DFT results

- LiF(100), reaction Li* + F* + Zn(C2H5)2(g) → Li vacancy + Li(C2H5)(g) + ZnF(C2H5)(g) at a top Li atom (originally bonded to 5 F), 1.18 nm² cell: RPBE//r2SCAN+rVV10 (remark: r2SCAN+rVV10 missed its lab check on which materials etch) overall reaction energy per atom removed 4.72 eV
- GeH2(GeH3)-GeH3 + H3PO4 reaction in water (Ge-Ge cleavage, Ge cluster model), 3 further explicit waters, etchant at 1 mol/L, direct path with no adduct: LC-ωPBE-D3(BJ)/SMD//B3LYP-D4 (remark: this method missed its lab check; ωB97M-V's barriers for Ge and SiGe are far above those from measured etch rates) Gibbs energy barrier at 25 °C (largest rise from the reactants or any minimum reached first) 180.6 kJ/mol, log10 of the Eyring rate per bond in s⁻¹ (25 °C, 1 mol/L of etchant) -18.9
- the reaction SiFN(CH3)2* → SiN(CH3)2* + F* on Si-terminated CoSi2(111): rev-vdW-DF2 Si-F distance in the transition state (breaking bond) 2.19 Å, magnitude of the transition state's imaginary frequency (rigid slab) 146 cm-1, net Bader charge on the adsorbate in the transition state -0.30 e, zero-point correction to the forward barrier -0.04 eV
- WSi2 (tungsten silicide) (I4/mmm), La_{W} center, rich limits set by the pure elements or spontaneous vacancies, ignoring other compounds: optB86b-vdW on r2SCAN geometries (remark: not checked against measurements; may not be converged with the cell's size) solution energy (W-rich, La from bulk La) 5.52 eV, solution energy (Si-rich, La from bulk La) 4.60 eV
- low-density a-InGaZnO4 containing one V_O, ρ = 4.75 g cm⁻³, mean over samples, Fermi level at the conduction band minimum, against ½O2: HISS (remark: a learned potential made the glass; not checked against measurements) lowest formation energy plus long-range migration barrier (charge +2) 5.40 eV
- gas-phase reaction Mg(SH)2 → Mg(SH) + SH: a collision-limit estimate on CCSD(T)//PBE0-D3(BJ) (remark: not checked against measurements) log10 of an upper bound on the high-pressure rate constant in s⁻¹ (200 °C) -21.1, log10 of an upper bound on the high-pressure rate constant in s⁻¹ (300 °C) -14.4, log10 of an upper bound on the high-pressure rate constant in s⁻¹ (400 °C) -9.8
- third intermediate in the aqueous cleavage of the Ge-O bond of Ge(OH)3-OGe(OH)3 (a cluster model of GeO2) by water, 3 further explicit waters, in pure water, associative path; at this point: adduct: ωB97M-V/SMD//B3LYP-D4 Ge-O Wiberg bond order (bond to the leaving group) 0.33, intrinsic atomic orbital charge on the central Ge 1.74 e, intrinsic atomic orbital charge on the leaving O -0.80 e
- wurtzite AlN co-doped with Mg (16.7% of cation sites) and Si (16.7% of cation sites), (0001) film at -1% biaxial strain, one quasi-random Al32Mg8Si8N48 cell: DFT (LDA) (remark: not checked against measurements) longitudinal sound speed along c at open circuit 10.79 km/s
- native copper oxide modeled as Cu2O(100) with 5.6 bridging OH nm⁻², reaction O-H* + Hf(OtBu)4 → O-Hf(OtBu)3* + tBuOH (Hf(OtBu)4 = tetrakis(tert-butoxo)hafnium), 1.43 nm² cell, gas at 10 Pa: transition-state theory on HSE06-D3(BJ)//r2SCAN+rVV10 (remark: not checked against measurements) Arrhenius activation energy of desorption of the gaseous product (250 °C) 0.62 eV, log10 of the rate constant of desorption of the gaseous product in s⁻¹ (250 °C) 12.9
- gas-phase reaction ReCp(CO)2(NH3) → ReCp(CO)(NH3) + CO: r2SCAN-D4//PBE0-D3(BJ) (remark: not checked against measurements) bond dissociation enthalpy at 298 K 298.5 kJ/mol
- H at an interstitial site in amorphous In-Ga oxide (In:Ga = 2:1 at. ratio), charge -1, with H bonded to Ga at 1.69 Å, In at 2.19 Å, and 2.38 Å from the nearest O: DFT (r2SCAN) (remark: a learned potential made the glass; this method's wavenumbers just missed their lab check) highest harmonic wavenumber of H 1420 cm-1, Bader charge of H -0.48 e
- baddeleyite-type (P21/c) ZrO2 with Ge substituting 6.25% of the cations and uncompensated vacancies on 1.56% of the O sites, stress-free, one quasi-random Zr30Ge2O63 cell: r2SCAN+rVV10 monoclinic angle 98.8 degrees, volume per cation site 35.02 Å³